First-principles data

Task: estimate the r2SCAN molecular dynamics result for the recoil ejection of Hf from the surface of hydroxylated monoclinic HfO2(-111) with 2.3 singly coordinated and 2.3 bridging OH groups per nm² (single recoil event of 22.24 eV, Hf knocked outward at 0° to the surface normal, starting 2.28 Å below the highest atom, 6 Hf-O bonds to the substrate, 1.31 nm² supercell at 0 K) (remark: may be off, as the trajectory didn't conserve energy well).
Answer: rise in potential energy 11.8 fs into the simulation 2.10 eV, rise in potential energy 22.3 fs into the simulation 4.71 eV, rise in potential energy 34.3 fs into the simulation 7.22 eV, rise in potential energy 49.3 fs into the simulation 9.00 eV, rise in potential energy 65.8 fs into the simulation 11.23 eV and rise in potential energy 85.3 fs into the simulation 13.09 eV

Q: What does r2SCAN molecular dynamics give for the recoil ejection of AlH from the surface of surface obtained by adding 1.2 H atoms per nm² to bare Al(111) (kick along the outward normal to the group AlH as a whole, which has 9 Al-Al and 2 H-Al bonds to the surface and whose Al lies 0.86 Å below the highest atom, 0.83 nm² cell at 0 K, one trajectory after a recoil of 4.734 eV)?
A: The rise in potential energy 9.24 fs into the simulation is 0.34 eV, the rise in potential energy 19.11 fs into the simulation is 0.80 eV, the rise in potential energy 29.6 fs into the simulation is 1.16 eV, the rise in potential energy 40.8 fs into the simulation is 1.68 eV, the rise in potential energy 52.83 fs into the simulation is 2.15 eV and the rise in potential energy 65.39 fs into the simulation is 2.86 eV.

Task: estimate the r2SCAN molecular dynamics result for one impact of a neutral 35 eV Ar atom on bare non-crystalline InGaZnO4 (normal incidence, aimed at a point 0.1 Å from the middle of the widest gap between the top atoms, trajectory passing 1.13 Å from O 1.8 Å below the top and 1.83 Å from Zn 2.4 Å below the top, slab at 0 K, depth measured down from the host's highest atom, negative above it) (remark: one trajectory, not a mean; a learned potential made the glass).
Answer: rise in potential energy 351 fs into the simulation 14.57 eV and rise in potential energy 392.9 fs into the simulation 13.56 eV

Task: estimate the r2SCAN molecular dynamics result for the recoil ejection of Br from the surface of HBr-modified Ge(100) (1.6 HBr nm⁻² added to the bare p(2×2) buckled-dimer surface) (outermost Br atom with 1 Br-Ge bond to the surface, 3.871 eV recoil along the outward surface normal, 1.28 nm² cell, 0 K, single trajectory).
Answer: rise in potential energy 18.39 fs into the simulation 0.71 eV, rise in potential energy 38.19 fs into the simulation 1.54 eV, rise in potential energy 62.39 fs into the simulation 2.23 eV, rise in potential energy 90.99 fs into the simulation 2.74 eV and rise in potential energy 128.39 fs into the simulation 3.03 eV

Q: What does r2SCAN molecular dynamics give for one impact of a neutral 50 eV Ar atom on O/Mo(110) (2×1), θ = 0.5 ML, threefold-hollow adsorption (incident along the surface normal, impact point 0.1 Å from the centre of the widest gap among the topmost atoms, path 1.57 Å from Mo at 0.1 Å below the top and 1.60 Å from Mo at 0.1 Å below the top, substrate at 0 K, depths relative to the highest host atom, positive downward) (remark: one trajectory, not a mean)?
A: The rise in potential energy 132 fs into the simulation is 32.75 eV, the rise in potential energy 173.6 fs into the simulation is 24.75 eV and the rise in potential energy 383.6 fs into the simulation is 18.34 eV.

Task: estimate the r2SCAN molecular dynamics result for the recoil ejection of ZrCl from the surface of monoclinic ZrO2(-111), starting from the bare surface, with 2 Cl put in place of O at 3.0 per nm² (collective outward surface-normal recoil of 21.91 eV on ZrCl with its co-shared ligands, 4 Zr-O, 1 Zr-Cl and 1 Cl-Zr substrate bonds, Zr 2.35 Å below the highest atom, 1.33 nm² cell, 0 K, one trajectory).
Answer: rise in potential energy 89.89 fs into the simulation 12.48 eV, rise in potential energy 112.39 fs into the simulation 13.07 eV, rise in potential energy 136.26 fs into the simulation 13.87 eV, rise in potential energy 173.95 fs into the simulation 16.53 eV, rise in potential energy 224.61 fs into the simulation 16.28 eV and rise in potential energy 302.43 fs into the simulation 15.34 eV

Q: What does r2SCAN molecular dynamics give for one impact of a neutral 25 eV H atom on clean TiN(100) (impinging along the normal, 0.1 Å from the highest Ti atom, its line 0.10 Å from an Ti 0.2 Å down and 0.10 Å from an N 2.2 Å down, 0 K slab, depth counted downward from the host's highest atom, negative above it) (remark: the pseudopotentials make the closest collision's repulsion too high; one trajectory, not a mean; leaves out the loss to the electrons, which may be larger)?
A: The rise in potential energy 0.1 fs into the simulation is -0.68 eV, the rise in potential energy 1 fs into the simulation is -1.41 eV, the rise in potential energy 1.9 fs into the simulation is -1.50 eV, the rise in potential energy 2.8 fs into the simulation is 7.56 eV, the rise in potential energy 3.5 fs into the simulation is 24.36 eV and the rise in potential energy 4.5 fs into the simulation is 2.05 eV.

Q: What does r2SCAN molecular dynamics give for one impact of a neutral 25 eV H atom on rearranged form of amorphous Si3N4 with F and NH (incident along the normal, aimed at a point 0.1 Å from the highest Si atom, on a line that passes 0.69 Å from F 0.6 Å above the top and 0.10 Å from Si 0.8 Å below the top, slab at 0 K, depths below the host's highest atom, negative above it) (remark: one trajectory, not a mean; a learned potential made the glass)?
A: The rise in potential energy 57 fs into the simulation is 1.98 eV.

Task: estimate the r2SCAN molecular dynamics result for one impact of a neutral 25 eV Kr atom on chlorine-terminated Si0.5Ge0.5 (100) in the 2×1 reconstruction with singly capped dimer atoms (normal incidence, aim point 0.1 Å from the highest-lying Si, line–atom distances 0.64 Å (Cl, 1.9 Å above top) and 0.10 Å (Si, at top), 0 K slab, depth = distance below the highest host atom, negative when above) (remark: one trajectory, not a mean).
Answer: rise in potential energy 57.8 fs into the simulation 3.53 eV, rise in potential energy 76.2 fs into the simulation 7.23 eV, rise in potential energy 132.5 fs into the simulation 17.79 eV, rise in potential energy 216.5 fs into the simulation 16.29 eV, rise in potential energy 258.5 fs into the simulation 15.00 eV and rise in potential energy 336.5 fs into the simulation 13.96 eV

Q: What does r2SCAN molecular dynamics give for the recoil ejection of SiH2 from the surface of HBr-modified Si(100) (5.1 HBr nm⁻² added to the bare p(2×2) buckled-dimer surface) (6.18 eV of recoil energy imparted along the outward normal to the entire SiH2 moiety, attached via 2 Si–Si bonds with its Si lying 2.05 Å beneath the topmost atom, 1.18 nm² simulation cell, 0 K, single run)?
A: The rise in potential energy 8.63 fs into the simulation is 0.94 eV, the rise in potential energy 18.73 fs into the simulation is 2.62 eV, the rise in potential energy 31.42 fs into the simulation is 4.06 eV, the rise in potential energy 48.87 fs into the simulation is 4.98 eV, the rise in potential energy 75.27 fs into the simulation is 5.29 eV and the rise in potential energy 106.07 fs into the simulation is 5.13 eV.

Q: What does r2SCAN molecular dynamics give for one impact of a neutral 5 eV Cl atom on adsorbate-free W(110) (target at 0 K, bombarded at normal incidence, line of incidence 0.87 Å from W in the surface plane and 0.84 Å from W 2.1 Å beneath it, depth zero at the highest host atom, negative on the vacuum side) (remark: the total energy wasn't well conserved; one trajectory, not a mean)?
A: The rise in potential energy 1.3 fs into the simulation is -1.73 eV, the rise in potential energy 11.4 fs into the simulation is -2.75 eV, the rise in potential energy 20.9 fs into the simulation is -3.48 eV, the rise in potential energy 32.9 fs into the simulation is 1.97 eV, the rise in potential energy 34.9 fs into the simulation is 2.29 eV and the rise in potential energy 46.4 fs into the simulation is -3.22 eV.